Relaxed structures from a DFT study of a C vacancy near the interface of nitrided SiO2 on the polar faces of 4H-SiC

They can include metastable forms and reference structures, such as a clean host or a free molecule. Learned potentials proposed many of the starting structures, and made any amorphous part.

A periodic cell (C82H3N13O62Si122, charge -4), relaxed in r2SCAN:
282
Lattice="11.0972 0 0 -0.4268 11.089 0 -0.4669 -0.38 26.8402" pbc="T T T"
C 7.986 0.723 0.541
C 2.018 2.091 0.717
C 3.292 7.321 0.718
C 0.213 7.98 0.712
C 10.122 2.975 0.8
C 6.344 6.55 0.776
N 5.408 9.584 0.847
N 5 1.419 0.904
C 1.219 5.092 0.861
N 8.378 8.823 0.901
N 2.451 10.282 0.933
N 10.545 10.997 0.897
N 7.086 3.638 0.964
N 4.191 4.327 0.966
N 9.257 5.857 0.998
Si 9.721 1.172 1.314
Si 5.028 7.887 1.302
Si 10.05 9.322 1.328
Si 7.093 10.049 1.275
Si 1.573 0.35 1.382
Si 6.685 1.916 1.371
Si 3.757 2.625 1.366
Si 0.756 3.372 1.431
Si 5.844 4.812 1.449
Si 2.942 5.553 1.448
Si 8.059 7.114 1.424
Si 2.001 8.587 1.362
Si 4.16 10.789 1.376
Si 8.775 4.158 1.452
Si -0.154 6.277 1.493
C 1.585 0.422 3.249
C 9.678 1.16 3.207
C 6.711 1.889 3.248
C 3.715 2.63 3.245
C 4.999 7.806 3.213
C 10.138 9.276 3.23
C 7.136 10.059 3.196
C 4.155 10.76 3.243
C 0.747 3.374 3.286
C 8.832 4.121 3.307
C 5.858 4.863 3.304
C 2.879 5.6 3.309
C -0.118 6.329 3.334
C 7.985 7.087 3.289
C 1.996 8.542 3.253
Si 6.283 0.172 3.871
Si 3.308 0.901 3.878
Si 0.295 1.639 3.876
Si 8.408 2.385 3.884
Si 5.432 3.12 3.905
Si 2.456 3.856 3.924
Si 10.547 4.602 3.926
Si 7.562 5.359 3.929
Si 4.587 6.091 3.914
Si 1.592 6.831 3.922
Si 9.697 7.581 3.927
Si 6.715 8.328 3.874
Si 3.716 9.045 3.872
Si 0.736 9.8 3.917
Si 8.85 10.515 3.862
C 3.355 0.908 5.737
C 0.284 1.666 5.734
C 6.305 0.157 5.781
C 8.424 2.378 5.782
C 5.45 3.121 5.785
C 2.454 3.852 5.804
C 10.557 4.612 5.801
C 7.569 5.356 5.811
C 4.59 6.085 5.8
C 1.603 6.836 5.816
C 9.713 7.588 5.817
C 6.713 8.306 5.78
C 3.734 9.029 5.781
C 0.765 9.827 5.836
C 8.858 10.51 5.766
Si 9.705 1.141 6.402
Si 6.72 1.881 6.415
Si 3.744 2.609 6.429
Si 0.73 3.356 6.431
Si 8.845 4.11 6.407
Si 5.86 4.84 6.425
Si 2.879 5.579 6.421
Si -0.114 6.338 6.423
Si 8 7.081 6.428
Si 5.008 7.802 6.423
Si 10.156 9.319 6.447
Si 7.154 10.02 6.413
Si 4.166 10.753 6.417
Si 1.639 0.55 6.454
Si 2.025 8.572 6.451
C 9.636 1.124 8.282
C 6.705 1.865 8.309
C 3.708 2.531 8.281
C 0.692 3.307 8.279
C 8.81 4.107 8.285
C 5.828 4.811 8.318
C 2.869 5.555 8.3
C -0.12 6.327 8.305
C 7.991 7.06 8.325
C 5.002 7.768 8.321
C 2.025 8.566 8.348
C 10.166 9.319 8.341
C 7.157 9.987 8.314
C 4.223 10.7 8.314
Si 1.907 1.453 8.697
Si 10.086 2.842 8.847
Si 7.979 0.632 8.928
Si 4.992 1.355 8.914
Si 7.121 3.589 8.922
Si 4.097 4.252 8.924
Si 1.155 5.033 8.872
Si 9.276 5.812 8.925
Si 6.272 6.532 8.94
Si 8.453 8.795 8.946
Si 5.454 9.481 8.944
Si -0.074 0.019 9.005
Si 3.285 7.285 8.957
Si 0.318 8.057 8.959
Si 2.48 10.345 9.021
C 2.024 1.95 10.692
C 10.074 2.806 10.715
C 1.162 5.06 10.748
C 7.979 0.611 10.841
C 4.997 1.324 10.833
C 7.132 3.573 10.831
C 9.272 5.781 10.838
C 6.272 6.515 10.848
C -0.146 -0.132 10.929
C 4.129 4.276 10.851
C 3.283 7.234 10.874
C 0.288 8.001 10.883
C 8.415 8.753 10.854
C 5.425 9.455 10.863
C 2.451 10.17 10.953
Si 0.753 3.25 11.084
Si 6.692 1.844 11.433
Si 3.666 2.523 11.404
Si 8.867 4.035 11.421
Si 7.99 7.02 11.434
Si 1.587 0.345 11.523
Si 9.695 1.121 11.451
Si 5.849 4.784 11.458
Si 2.837 5.498 11.467
Si -0.109 6.244 11.469
Si 4.985 7.726 11.486
Si 1.999 8.457 11.511
Si 10.113 9.253 11.499
Si 7.124 9.979 11.457
Si 4.15 10.69 11.484
C 0.75 3.273 12.839
C 6.684 1.858 13.322
C 8.001 7.027 13.316
C 9.719 1.15 13.365
C 3.684 2.565 13.361
C 8.903 4.025 13.356
C 5.9 4.8 13.393
C 2.829 5.466 13.429
C -0.123 6.215 13.447
C 4.974 7.692 13.427
C 1.971 8.442 13.418
C 10.115 9.273 13.429
C 7.12 9.983 13.364
C 4.151 10.68 13.393
C 1.593 0.375 13.544
Si 0.362 1.802 13.9
Si 8.407 2.339 13.925
Si 2.22 3.694 13.868
Si -0.362 4.341 13.859
Si 7.66 5.297 13.914
Si 3.692 8.95 13.944
Si 6.262 0.133 13.953
Si 3.333 0.855 14.014
Si 5.409 3.095 13.966
Si 4.552 5.934 14.041
Si 9.684 7.541 13.958
Si 6.704 8.234 13.975
Si 8.815 10.529 13.96
Si 1.569 6.686 14.078
Si 0.721 9.712 14.092
C 0.738 3.282 15.174
H 6.72 8.222 15.461
O 8.383 2.188 15.582
O 7.941 5.41 15.551
O 3.506 8.888 15.585
O 8.559 10.719 15.613
N 6.311 0.39 15.716
O 3.642 0.947 15.658
O 4.561 5.675 15.705
N 9.523 7.72 15.692
N 5.372 3.085 15.754
N 1.626 6.742 15.89
N 0.746 9.386 15.863
Si 7.93 0.747 16.191
Si 5.064 1.448 16.288
H 0.716 3.272 16.265
Si 2.14 8.384 16.293
Si 8.983 6.272 16.433
Si 5.004 4.476 16.713
Si -0.613 8.723 16.713
O 10.342 5.395 16.765
Si 0.605 6.214 17.194
O 6.098 5.146 17.739
O 7.936 0.869 17.781
O 3.902 3.92 17.827
O 8.213 6.736 17.758
O 0.026 7.64 17.765
O 2.596 8.371 17.836
O 4.918 1.509 17.92
O 9.754 9.635 17.853
Si 6.86 6.33 18.518
O 1.154 5.626 18.641
Si 3.991 2.577 18.735
O 5.949 7.667 18.694
O 0.269 0.625 18.813
O 2.507 1.966 18.941
Si 10.001 10.444 19.217
Si 7.622 0.381 19.27
O 6.025 10.336 19.32
Si 2.464 8.832 19.355
O 2.066 10.401 19.364
Si 1.713 0.721 19.546
Si 5.533 8.832 19.739
O 8.997 -0.255 19.796
O 7.411 5.814 19.946
Si 0.665 6.372 20.034
O 3.943 8.775 20.001
O 7.402 1.728 20.135
O 10.118 6.221 20.124
O 1.427 7.829 20.111
O 4.593 2.8 20.214
O -0.382 9.805 20.568
Si 8.782 5.526 20.759
O 8.906 3.894 20.857
O 1.407 0.868 21.145
O 6.228 8.454 21.14
Si 7.895 2.71 21.337
O 1.156 5.66 21.409
Si 5.1 2.624 21.737
Si 0.201 10.687 21.828
O 6.522 3.398 21.878
O 5.432 1.087 22.146
O 8.553 6.137 22.224
O 7.595 10.429 22.156
O 8.627 1.841 22.49
Si 6.6 9.213 22.506
O 3.958 3.137 22.738
O 10.51 0.073 22.751
O 1.26 9.934 22.791
Si 8.953 0.339 23.016
Si 1.26 5.807 23.018
O 5.299 9.826 23.23
O 2.302 6.96 23.442
O 7.328 8.164 23.444
Si 5.285 0.258 23.54
O 1.823 4.399 23.544
Si 7.719 6.609 23.512
O 6.389 5.704 23.668
O -0.132 6.143 23.742
O 3.718 0.254 23.844
Si 3.167 3.676 24.044
Si 2.034 10.393 24.16
O 8.609 0.008 24.566
O 4.569 7.324 24.601
O 6.16 0.884 24.754
O 4.196 4.69 24.758
Si 5.282 5.883 24.835
O 8.627 6.552 24.816
Si 2.982 7.547 24.79
O 2.592 9.092 24.9
O 2.629 2.538 25.042
O 1.493 0.164 25.098
Si 10.114 6.066 25.137
O -0.065 2.172 25.188
O 8.281 2.371 25.32
O 9.968 4.475 25.432
Si 7.612 0.875 25.55
Si 1.404 1.675 25.708
Si 9.732 2.922 25.844
O 2.54 6.74 26.116
O -0.295 7.177 26.12
O 6.101 5.928 26.201
H 0.805 4.732 26.612

A periodic cell (C82H3N13O62Si122, charge -3, net moment 1 μB), relaxed in r2SCAN:
282
Lattice="11.0972 0 0 -0.4268 11.089 0 -0.4669 -0.38 26.8402" pbc="T T T"
C 7.981 0.707 0.55
C 2.025 2.065 0.723
C 3.285 7.297 0.714
C 0.208 7.957 0.707
C 10.126 2.946 0.806
C 6.334 6.526 0.772
N 5 1.384 0.927
C 1.211 5.068 0.867
N 8.373 8.791 0.892
N 5.403 9.569 0.871
N 2.446 10.257 0.942
N 10.543 10.978 0.899
N 7.091 3.616 0.969
N 4.19 4.292 0.974
N 9.249 5.833 1.004
Si 9.729 1.136 1.335
Si 5.023 7.863 1.316
Si 10.044 9.3 1.329
Si 7.1 10.008 1.282
Si 1.574 0.329 1.398
Si 6.673 1.91 1.372
Si 3.754 2.594 1.395
Si 0.764 3.342 1.447
Si 8.048 7.084 1.425
Si 1.993 8.563 1.364
Si 4.132 10.764 1.392
Si 8.773 4.144 1.452
Si 5.838 4.782 1.455
Si 2.939 5.521 1.451
Si -0.159 6.26 1.49
C 9.678 1.139 3.216
C 6.706 1.862 3.247
C 4.992 7.779 3.215
C 1.992 8.51 3.242
C 10.125 9.252 3.223
C 7.125 10.036 3.195
C 1.573 0.389 3.263
C 3.705 2.596 3.27
C 0.745 3.344 3.295
C 8.829 4.096 3.304
C 5.853 4.834 3.308
C 2.878 5.572 3.306
C -0.12 6.297 3.326
C 7.979 7.064 3.286
C 4.136 10.739 3.26
Si 6.267 0.146 3.903
Si 3.275 0.872 3.947
Si 0.298 1.613 3.922
Si 8.405 2.357 3.909
Si 5.418 3.092 3.921
Si 2.449 3.832 3.939
Si 10.548 4.568 3.944
Si 7.554 5.335 3.94
Si 4.579 6.068 3.927
Si 1.589 6.802 3.936
Si 9.692 7.552 3.93
Si 6.698 8.304 3.882
Si 3.705 9.017 3.893
Si 0.723 9.759 3.935
Si 8.837 10.496 3.871
C 6.275 0.14 5.79
C 3.289 0.877 5.804
C 0.268 1.642 5.766
C 8.399 2.36 5.785
C 5.429 3.103 5.794
C 2.443 3.836 5.81
C 10.544 4.586 5.807
C 7.553 5.332 5.809
C 4.577 6.068 5.803
C 1.589 6.801 5.812
C 9.682 7.545 5.8
C 6.693 8.288 5.779
C 3.708 9.011 5.787
C 0.727 9.753 5.801
C 8.837 10.487 5.763
Si 9.697 1.123 6.412
Si 6.701 1.864 6.428
Si 3.72 2.584 6.438
Si 0.725 3.328 6.435
Si 8.833 4.087 6.415
Si 5.848 4.825 6.434
Si 2.868 5.563 6.432
Si -0.129 6.314 6.425
Si 7.98 7.057 6.431
Si 4.986 7.794 6.431
Si 10.137 9.273 6.436
Si 7.134 10.008 6.421
Si 4.121 10.746 6.441
Si 1.991 8.546 6.452
Si 1.523 0.465 6.715
C 9.673 1.108 8.275
C 6.708 1.859 8.313
C 3.763 2.616 8.3
C 0.726 3.344 8.298
C 8.824 4.091 8.284
C 5.849 4.827 8.318
C 2.88 5.562 8.303
C -0.129 6.312 8.297
C 7.974 7.043 8.319
C 4.993 7.777 8.319
C 2.009 8.522 8.336
C 10.105 9.232 8.311
C 7.135 9.988 8.309
C 4.159 10.72 8.322
Si 2.038 1.843 8.732
Si 0.06 -0.09 8.796
Si 8.006 0.627 8.925
Si 4.991 1.359 8.926
Si 10.106 2.823 8.851
Si 7.13 3.587 8.927
Si 4.138 4.309 8.941
Si 1.162 5.072 8.882
Si 9.272 5.805 8.923
Si 6.272 6.545 8.94
Si 0.299 8.037 8.941
Si 8.428 8.776 8.937
Si 5.414 9.503 8.942
Si 2.318 10.376 8.947
Si 3.275 7.297 8.953
C 2.051 2.034 10.71
C 10.091 2.825 10.71
C -0.103 -0.11 10.835
C 7.992 0.624 10.833
C 5 1.351 10.837
C 7.141 3.588 10.832
C 1.172 5.094 10.752
C 9.276 5.794 10.835
C 6.28 6.536 10.846
C 8.42 8.769 10.841
C 4.15 4.316 10.86
C 3.286 7.26 10.871
C 0.289 8.012 10.866
C 5.425 9.475 10.855
C 2.445 10.204 10.918
Si 0.758 3.297 11.106
Si 9.729 1.118 11.405
Si 6.703 1.858 11.429
Si 3.689 2.573 11.425
Si 8.876 4.049 11.418
Si 7.997 7.042 11.43
Si 7.129 9.992 11.446
Si 1.595 0.375 11.467
Si 5.865 4.81 11.466
Si 2.849 5.529 11.474
Si -0.109 6.271 11.467
Si 4.989 7.747 11.484
Si 1.998 8.495 11.486
Si 10.13 9.29 11.453
Si 4.139 10.709 11.46
C 0.747 3.309 12.85
C 9.733 1.164 13.333
C 6.693 1.874 13.315
C 8.005 7.047 13.309
C 3.694 2.596 13.37
C 8.908 4.042 13.353
C 5.909 4.822 13.397
C 2.832 5.492 13.433
C -0.122 6.24 13.444
C 4.976 7.715 13.423
C 1.972 8.469 13.398
C 10.122 9.299 13.396
C 7.121 10.001 13.351
C 4.149 10.704 13.375
C 1.597 0.406 13.52
Si 6.264 0.15 13.943
Si 0.367 1.826 13.884
Si 8.419 2.35 13.912
Si 2.219 3.72 13.871
Si -0.362 4.367 13.871
Si 7.669 5.318 13.916
Si 9.688 7.572 13.947
Si 3.69 8.976 13.932
Si 8.821 10.548 13.936
Si 3.336 0.877 14.008
Si 5.424 3.114 13.971
Si 4.557 5.957 14.044
Si 6.707 8.256 13.968
Si 1.571 6.717 14.075
Si 0.724 9.74 14.069
C 0.737 3.301 15.179
O 7.951 5.436 15.548
H 6.724 8.245 15.454
O 8.399 2.193 15.568
O 3.503 8.923 15.571
O 8.572 10.733 15.59
N 6.317 0.403 15.705
O 3.648 0.964 15.65
O 4.562 5.683 15.704
N 9.522 7.755 15.679
N 5.384 3.098 15.755
N 0.744 9.419 15.843
N 1.63 6.777 15.88
Si 7.94 0.753 16.179
Si 5.071 1.458 16.285
H 0.717 3.285 16.269
Si 2.139 8.422 16.284
Si 8.99 6.305 16.426
Si 5.014 4.487 16.716
O 10.351 5.428 16.747
Si -0.612 8.757 16.7
Si 0.61 6.247 17.183
O 6.114 5.159 17.732
O 7.944 0.869 17.771
O 3.916 3.929 17.832
O 8.223 6.761 17.756
O 0.028 7.672 17.752
O 2.593 8.407 17.827
O 9.758 9.667 17.843
O 4.921 1.514 17.917
Si 6.873 6.342 18.514
O 1.16 5.65 18.626
Si 4.001 2.584 18.738
O 5.956 7.673 18.691
O 0.277 0.644 18.826
O 2.516 1.981 18.96
Si 10.006 10.46 19.215
Si 7.628 0.386 19.261
O 6.032 10.341 19.32
Si 2.468 8.847 19.352
O 2.072 10.416 19.38
Si 1.72 0.735 19.56
Si 5.537 8.838 19.734
O 9.002 -0.244 19.799
O 7.425 5.819 19.94
Si 0.675 6.382 20.026
O 3.948 8.781 19.996
O 7.407 1.732 20.131
O 10.131 6.225 20.125
O 1.435 7.838 20.108
O 4.611 2.8 20.217
O -0.382 9.809 20.565
Si 8.793 5.526 20.752
O 8.915 3.894 20.859
O 6.227 8.452 21.139
O 1.41 0.87 21.163
Si 7.907 2.708 21.334
O 1.171 5.66 21.398
Si 5.114 2.614 21.736
Si 0.203 10.681 21.828
O 6.535 3.387 21.892
O 5.438 1.074 22.149
O 8.562 6.132 22.222
O 7.596 10.422 22.159
O 8.637 1.836 22.491
Si 6.602 9.205 22.502
O 3.973 3.118 22.747
O 10.515 0.057 22.767
O 1.257 9.918 22.793
Si 8.958 0.332 23.011
Si 1.274 5.788 23.005
O 5.306 9.813 23.242
O 2.318 6.935 23.446
O 7.33 8.157 23.445
Si 5.281 0.244 23.535
O 1.829 4.378 23.536
Si 7.725 6.603 23.503
O 6.395 5.697 23.67
O -0.117 6.121 23.741
O 3.716 0.234 23.849
Si 3.175 3.661 24.04
Si 2.032 10.371 24.157
O 8.607 0.005 24.568
O 4.579 7.317 24.63
O 6.144 0.873 24.766
O 4.197 4.68 24.764
Si 5.287 5.869 24.832
O 8.633 6.541 24.812
Si 2.986 7.53 24.79
O 2.58 9.07 24.911
O 1.499 0.144 25.109
O 2.637 2.53 25.055
Si 10.12 6.05 25.122
O -0.057 2.164 25.209
O 8.275 2.357 25.338
O 9.966 4.463 25.448
Si 7.598 0.862 25.54
Si 1.416 1.656 25.706
Si 9.731 2.908 25.843
O 2.55 6.713 26.119
O -0.29 7.153 26.122
O 6.106 5.899 26.206
H 0.795 4.699 26.617

A periodic cell (C82H3N13O62Si122, charge -3, net moment 1 μB), relaxed in r2SCAN:
282
Lattice="11.0972 0 0 -0.4268 11.089 0 -0.4669 -0.38 26.8402" pbc="T T T"
C 7.99 0.724 0.542
C 2.023 2.089 0.715
C 3.292 7.322 0.717
C 0.213 7.979 0.71
C 10.125 2.973 0.799
C 6.346 6.548 0.773
N 5.003 1.416 0.906
C 1.221 5.092 0.863
N 8.383 8.82 0.902
N 5.413 9.584 0.852
N 2.456 10.281 0.937
N 10.549 10.998 0.896
N 7.093 3.636 0.968
N 4.195 4.325 0.967
N 9.259 5.858 1.003
Si 9.727 1.166 1.312
Si 5.032 7.884 1.3
Si 10.054 9.322 1.325
Si 7.099 10.046 1.275
Si 1.578 0.35 1.379
Si 6.683 1.917 1.366
Si 3.76 2.625 1.364
Si 0.761 3.369 1.431
Si 8.777 4.163 1.448
Si 5.847 4.81 1.448
Si 2.946 5.551 1.446
Si 8.059 7.111 1.423
Si 2 8.587 1.36
Si 4.161 10.789 1.372
Si -0.152 6.279 1.49
C 1.586 0.422 3.249
C 9.679 1.16 3.205
C 6.713 1.888 3.246
C 3.718 2.63 3.246
C 5.001 7.804 3.211
C 10.142 9.278 3.232
C 7.138 10.057 3.195
C 4.156 10.759 3.241
C 0.749 3.374 3.285
C 8.835 4.12 3.304
C 5.859 4.862 3.304
C 2.881 5.598 3.307
C -0.116 6.328 3.332
C 7.988 7.087 3.29
C 1.997 8.54 3.253
Si 6.284 0.17 3.874
Si 3.309 0.901 3.879
Si 0.295 1.643 3.876
Si 8.409 2.385 3.89
Si 5.433 3.12 3.905
Si 2.456 3.856 3.925
Si 10.549 4.599 3.929
Si 7.562 5.357 3.929
Si 4.587 6.09 3.914
Si 1.594 6.829 3.926
Si 9.698 7.582 3.929
Si 6.713 8.328 3.875
Si 3.717 9.043 3.876
Si 0.739 9.801 3.917
Si 8.847 10.515 3.861
C 3.35 0.909 5.735
C 0.277 1.667 5.732
C 6.298 0.158 5.78
C 8.417 2.38 5.783
C 5.444 3.121 5.785
C 2.449 3.852 5.803
C 10.55 4.614 5.8
C 7.564 5.357 5.809
C 4.584 6.085 5.799
C 1.597 6.838 5.816
C 9.707 7.589 5.816
C 6.706 8.306 5.78
C 3.728 9.029 5.781
C 0.759 9.831 5.838
C 8.851 10.511 5.764
Si 9.699 1.141 6.403
Si 6.713 1.882 6.417
Si 3.739 2.609 6.429
Si 0.724 3.357 6.431
Si 8.839 4.112 6.409
Si 5.855 4.84 6.425
Si 2.874 5.58 6.421
Si -0.119 6.339 6.425
Si 7.994 7.081 6.428
Si 5.002 7.802 6.424
Si 10.151 9.321 6.447
Si 7.148 10.021 6.414
Si 4.161 10.753 6.418
Si 1.635 0.554 6.452
Si 2.02 8.574 6.453
C 9.633 1.124 8.279
C 6.702 1.865 8.309
C 3.703 2.529 8.28
C 0.688 3.308 8.277
C 8.806 4.109 8.284
C 5.824 4.81 8.316
C 2.867 5.555 8.297
C -0.123 6.329 8.304
C 7.989 7.061 8.324
C 4.999 7.768 8.32
C 2.022 8.566 8.348
C 10.165 9.321 8.338
C 7.154 9.988 8.312
C 4.221 10.701 8.313
Si 1.903 1.451 8.695
Si 10.082 2.843 8.845
Si 7.977 0.633 8.928
Si 4.99 1.355 8.915
Si 7.118 3.59 8.923
Si 4.094 4.251 8.922
Si 1.153 5.035 8.869
Si 9.274 5.813 8.924
Si 6.27 6.532 8.939
Si 8.451 8.795 8.946
Si 5.452 9.481 8.944
Si -0.078 0.021 9.005
Si 3.283 7.284 8.957
Si 0.315 8.057 8.959
Si 2.48 10.343 9.022
C 2.025 1.948 10.686
C 10.072 2.806 10.71
C 1.163 5.061 10.743
C 7.98 0.612 10.841
C 4.997 1.324 10.833
C 7.131 3.573 10.83
C 4.13 4.276 10.848
C 9.271 5.782 10.837
C 6.272 6.515 10.846
C -0.146 -0.133 10.926
C 3.283 7.234 10.874
C 0.288 8.001 10.882
C 8.416 8.753 10.851
C 5.426 9.455 10.86
C 2.453 10.172 10.953
Si 0.753 3.249 11.076
Si 9.696 1.12 11.45
Si 6.691 1.846 11.434
Si 3.667 2.525 11.402
Si 8.865 4.036 11.418
Si 7.989 7.021 11.434
Si 1.585 0.344 11.521
Si 5.847 4.784 11.458
Si 2.839 5.497 11.465
Si -0.111 6.245 11.467
Si 4.986 7.725 11.487
Si 1.999 8.459 11.511
Si 10.112 9.254 11.499
Si 7.125 9.979 11.458
Si 4.151 10.691 11.483
C 0.747 3.274 12.83
C 6.683 1.858 13.32
C 7.998 7.027 13.314
C 9.718 1.151 13.362
C 3.683 2.566 13.359
C 8.901 4.025 13.352
C 5.899 4.801 13.391
C 2.826 5.466 13.426
C -0.125 6.216 13.444
C 4.971 7.694 13.425
C 1.969 8.441 13.414
C 10.113 9.273 13.426
C 7.117 9.984 13.362
C 4.149 10.682 13.391
C 1.59 0.374 13.543
Si 0.362 1.806 13.89
Si 8.405 2.34 13.929
Si 2.214 3.694 13.857
Si -0.363 4.341 13.855
Si 7.66 5.297 13.917
Si 3.689 8.951 13.946
Si 6.261 0.135 13.957
Si 3.331 0.856 14.019
Si 5.409 3.095 13.969
Si 4.55 5.934 14.041
Si 9.681 7.542 13.962
Si 6.701 8.236 13.974
Si 8.811 10.529 13.959
Si 1.567 6.687 14.084
Si 0.719 9.709 14.093
C 0.734 3.283 15.165
O 7.944 5.411 15.549
H 6.716 8.228 15.46
O 8.383 2.188 15.582
O 3.5 8.894 15.583
O 8.56 10.722 15.608
N 6.31 0.392 15.715
O 3.642 0.949 15.658
O 4.556 5.671 15.701
N 9.517 7.723 15.69
N 5.37 3.087 15.751
N 1.625 6.744 15.887
N 0.741 9.386 15.859
Si 7.931 0.746 16.195
Si 5.064 1.45 16.293
H 0.713 3.272 16.255
Si 2.137 8.387 16.297
Si 8.983 6.272 16.436
Si 5.004 4.477 16.717
Si -0.617 8.726 16.715
O 10.346 5.396 16.753
Si 0.605 6.215 17.195
O 6.101 5.149 17.733
O 7.936 0.866 17.783
O 3.902 3.92 17.827
O 8.216 6.735 17.76
O 0.024 7.641 17.76
O 2.594 8.373 17.836
O 4.919 1.512 17.921
O 9.753 9.639 17.851
Si 6.862 6.33 18.522
O 1.155 5.627 18.639
Si 3.992 2.579 18.741
O 5.952 7.666 18.694
O 0.272 0.625 18.815
O 2.509 1.967 18.947
Si 10.003 10.445 19.219
Si 7.623 0.379 19.274
O 6.026 10.335 19.322
Si 2.465 8.832 19.357
O 2.068 10.402 19.364
Si 1.716 0.721 19.55
Si 5.534 8.831 19.741
O 8.999 -0.255 19.799
O 7.414 5.81 19.947
Si 0.668 6.37 20.035
O 3.945 8.773 20.001
O 7.405 1.727 20.138
O 10.123 6.219 20.124
O 1.429 7.828 20.11
O 4.599 2.804 20.216
O -0.381 9.801 20.567
Si 8.787 5.524 20.759
O 8.912 3.893 20.86
O 1.409 0.864 21.149
O 6.228 8.451 21.142
Si 7.901 2.709 21.339
O 1.163 5.658 21.409
Si 5.106 2.624 21.738
Si 0.202 10.681 21.829
O 6.529 3.395 21.884
O 5.433 1.085 22.148
O 8.558 6.137 22.225
O 7.591 10.43 22.158
O 8.634 1.841 22.493
Si 6.598 9.212 22.506
O 3.966 3.136 22.743
O 10.512 0.062 22.757
O 1.26 9.927 22.794
Si 8.956 0.336 23.012
Si 1.27 5.804 23.016
O 5.298 9.822 23.235
O 2.314 6.954 23.447
O 7.329 8.166 23.446
Si 5.283 0.255 23.537
O 1.827 4.396 23.55
Si 7.723 6.612 23.509
O 6.394 5.706 23.671
O -0.122 6.144 23.743
O 3.717 0.251 23.849
Si 3.175 3.676 24.044
Si 2.034 10.387 24.159
O 8.613 0.011 24.567
O 4.577 7.327 24.625
O 6.155 0.881 24.759
O 4.199 4.692 24.767
Si 5.288 5.882 24.836
O 8.631 6.556 24.816
Si 2.986 7.546 24.793
O 2.589 9.089 24.909
O 2.638 2.54 25.05
O 1.495 0.161 25.104
Si 10.119 6.069 25.129
O -0.059 2.179 25.195
O 8.279 2.373 25.325
O 9.97 4.48 25.442
Si 7.61 0.876 25.541
Si 1.411 1.674 25.701
Si 9.732 2.925 25.838
O 2.541 6.739 26.123
O -0.291 7.176 26.122
O 6.112 5.919 26.205
H 0.805 4.731 26.614
